HfAgGa₂ (P4/mmm) (in the NbAgGa₂ lattice) was studied in DFT-PBEsol, where its electronic density of states near the Fermi level (within about 0.2 eV) equals 0.308 states/eV per atom, its Drude ħω_p (rms average over x, y and z) equals 5.493 eV, its ħω_p,ab equals 4.958 eV, its unscreened plasma frequency along c equals 6.430 eV, its orientation-averaged ρλ product equals 13.28 10⁻¹⁶ Ω m² and its bulk resistivity × MFP, basal plane equals 16.84 10⁻¹⁶ Ω m².